When RhPt3B4 (C222) is calculated with DFT (PBEsol) (remark: doubtful: it relaxed to a cell whose proportions differ from the given one's by over 8%), the formation energy per atom is -0.11 eV/atom.

When Li2PbGeSe4 (I-42m) is calculated with rev-vdW-DF2, the formation energy per atom is -0.75 eV/atom.

We ran r2SCAN+D3(BJ) on LaInO3 (lanthanum indate) (R-3c) and found that its formation energy per atom is -2.81 eV/atom.

We ran PET-OMat-S (machine-learned potential) on AgAuIn2Se4 (I-4) and found that its formation energy per atom is -0.37 eV/atom.

When GaAlPAs (R3m) is calculated with SG4, the formation energy per atom is -0.36 eV/atom.

When Pb5SSe4 (C2/m) is calculated with hybrid DFT (HSE06), the formation energy per atom is -0.60 eV/atom.

We ran PET-OMAD-S (machine-learned potential) on YSc4InN6 (P3m1) and found that its formation energy per atom is -1.65 eV/atom.

We ran mBEEF on Zr2Si2TeSe (P4mm) (remark: doubtful: it relaxed to a cell whose proportions differ from the given one's by over 8%) and found that its formation energy per atom is -0.95 eV/atom.

When Ta4Nb3Ti (P4/mmm) is calculated with DFT (PBEsol), the formation energy per atom is 0.02 eV/atom.

When CaRuZn2 (P4/mmm) is calculated with WC, the formation energy per atom is -0.06 eV/atom.

When LiAlS2 (P-3m1) is calculated with DFT (PBEsol), the formation energy per atom is -1.29 eV/atom.

We ran DFT (PBEsol) on HgMn3SeTe3 (P3m1) (remark: not the ground state) and found that its formation energy per atom is 0.02 eV/atom.

When Sc2SeS (R-3m) is calculated with optB88-vdW, the formation energy per atom is -1.93 eV/atom.

When BaTiS3 (barium titanium sulfide) (R-3c) is calculated with hybrid DFT (HSE06), the formation energy per atom is -1.80 eV/atom.

When Ta4AlC2As (P-6m2) is calculated with SCAN, the formation energy per atom is -0.54 eV/atom.

When Nb4Si3GeS4 (I-42m) is calculated with r2SCAN+rVV10, the formation energy per atom is -0.83 eV/atom.

We ran OFR2 on Cu2ZrP2 (P-3m1) and found that its formation energy per atom is -0.72 eV/atom.

When CaNb2Ir2 (I4/mmm) is calculated with DFT-LDA, the formation energy per atom is -0.42 eV/atom.

When γ-Nb4N3 is calculated with OFR2 (remark: doubtful: it includes the strain energy of another functional's geometry), the formation energy per atom is -1.21 eV/atom.

When Ba3NiO4 (I4/mmm) is calculated with DFT (PBEsol), the formation energy per atom is -2.16 eV/atom.

When Al3InGa2As2P4 (C2) is calculated with hybrid DFT (HSE06), the formation energy per atom is -0.55 eV/atom.

We ran PET-OMat-S (machine-learned potential) on MoV2TaC4 (R3m) and found that its formation energy per atom is -0.34 eV/atom.

When SrInAlTe2Se2 (Pnc2) is calculated with r2SCAN+D3(BJ)-ATM, the formation energy per atom is -1.13 eV/atom.

When Mg3Sn3S2Se4 (P-3m1) is calculated with DFT (PBEsol), the formation energy per atom is -0.86 eV/atom.

When LaNi2Ga (R-3m) is calculated with PET-OMat-S (machine-learned potential), the formation energy per atom is -0.52 eV/atom.

When Nb2O5 (niobium(V) oxide) (Pmmn) is calculated with DFT (PBEsol) (remark: doubtful: it includes the strain energy of another functional's geometry), the formation energy per atom is -2.69 eV/atom. Measurements on Nb2O5 (phase not stated) find a formation enthalpy of -1940 kJ/mol.

When CdHgTeSe (Cm) is calculated with DFT-LDA, the formation energy per atom is -0.28 eV/atom.

When CsRbAsBr5 (Imm2) is calculated with DFT (r2SCAN), the formation energy per atom is -1.40 eV/atom.

When Rh3P3I5Br (P31m) is calculated with DFT-LDA, the formation energy per atom is -0.66 eV/atom.

We ran PET-OMat-S (machine-learned potential) on HfTiWSn (P4mm) and found that its formation energy per atom is -0.19 eV/atom.

When MgZrIrGa (F-43m) is calculated with DFT (PBEsol), the formation energy per atom is -0.59 eV/atom.

We ran DFT (PBEsol) on BeMg4S4Te (R3m) and found that its formation energy per atom is -1.11 eV/atom.